Calculated properties

At the DFT (r2SCAN) level, an O atom (bonded to 2 In and 1 Ga; 3.36 Å from the defect) at interstitial H (charge -1; as a hydroxyl; nearest metals Ga at 2.4 Å, Zn at 2.5 Å, Ga at 3.1 Å, Ga at 3.6 Å and Zn at 3.6 Å) in amorphous InGaZnO4 of low density (5.24 g/cm³) (remark: such values missed their lab check; a learned potential made the glass; it may ionize in a larger cell; metals trap two of the electrons, and in HSE06 such forms are almost never as stable as charge +1; includes a lasting rearrangement of the glass) shows a ¹⁷O quadrupolar coupling constant C_Q of 3.85 MHz and a ηQ of 0.81.